Calculated properties

amorphous HfO2 with 6.7 OH/nm², reaction O-H* + Hf(NMe2)4 → O-Hf(NMe2)3* + HNMe2 (Hf(NMe2)4 = tetrakis(dimethylamido)hafnium) at a full inhibitor layer of (dimethylamino)trimethylsilane (bound by SiMe3(NMe2) + H* → SiC3H9* + C2H7N; 2.5 per nm²), 1.19 nm² cell, gas at 10 Pa / transition-state theory on rev-vdW-DF2//r²SCAN+rVV10 (remark: not checked against measurements; a surface atom is drawn up, over an unknown barrier; one patch of a glass that a learned potential made; the top may be a constrained point on the way into the layer; with estimated vibrations) / common logarithm of the rate coefficient for the reverse process (per second) at 250 °C 6.0